Computed values

* CaZn5B2N6 (I4/mmm, #139): GGA-PBEsol (remark: doubtful: it includes the strain energy of another functional's geometry) mixing enthalpy with respect to P4/mmm Ca3BN3 and P4/mmm Zn3BN3 59.04 meV atom⁻¹